Computed values

| crystal | case | theory | remark | result |
|---|---|---|---|---|
| pristine W(110) | reaction HfCp(NMe2)3 → Hf(C5H5)(NMe2)2* + NMe2* (HfCp(NMe2)3 = (cyclopentadienyl)tris(dimethylamido)hafnium) at a full inhibitor layer of butanethiol (bound by BuSH → C4H9S* + ½ H2; 6.1 per nm²), cell footprint 1.48 nm² | r2SCAN+rVV10 | not checked against measurements; from a constrained structure, not a true saddle | energy of the transition state with respect to the separated reactants 8.99 eV; reaction barrier from the adsorbed state 9.53 eV; ΔE$_{TS}$, inhibited minus uninhibited surface, each at its best site 11.96 eV |
| bare amorphous HfO2 | reaction Ru(tmm)(CO)3 → Ru(tmm)(CO)2* + CO (Ru(tmm)(CO)3 = tricarbonyl(trimethylenemethane)ruthenium) at a full inhibitor layer of aniline (bound by aniline → C6H6N* + H*; 1.7 per nm²), 1.19 nm² cell | rev-vdW-DF2//r2SCAN+rVV10 | not checked against measurements; an unconfirmed saddle; one patch of a glass that a learned potential made | energy of the transition state with respect to the separated reactants 1.36 eV; reaction barrier from the adsorbed state 2.00 eV; ΔE$_{TS}$, inhibited minus uninhibited surface, each at its best site 0.93 eV |
| bare Ru(0001) | reaction [C8H18O3P]H* + HfCp(NMe2)3 → [C8H18O3P]Hf(C5H5)(NMe2)2* + HNMe2 (HfCp(NMe2)3 = (cyclopentadienyl)tris(dimethylamido)hafnium) at a full inhibitor layer of octylphosphonic acid (bound by OctPO3H2 → PC8H18O3* + ½ H2; 5.7 per nm²), 1.57 nm² cell | r2SCAN+rVV10 | not checked against measurements; a lower path may exist; a structure isn't fully relaxed; an inhibitor lifts off the surface, over an unknown barrier; from a constrained structure, not a true saddle | energy of the transition state with respect to the separated reactants 10.55 eV; reaction barrier from the adsorbed state 11.04 eV |